1. α-cristobalite SiO2(101) with 4.9 single silanols per nm², etch step (*O)3SiF + HF(g) + H2O(g) → (*O)2SiF2 + *OH + H2O(g) (HF breaking the Si-O back bond, with H2O as the proton's relay; biaxially strained by +2%), 1.70 nm² cell: RPBE//r²SCAN+rVV10 (remark: r2SCAN+rVV10 missed its lab check on barriers; a higher saddle may lie on the way; a lower path may exist) reaction barrier measured from the adsorbed initial state 1.49 eV, barrier height relative to the separated reactants 0.73 eV, reverse activation barrier with respect to the adsorbed final state 0.59 eV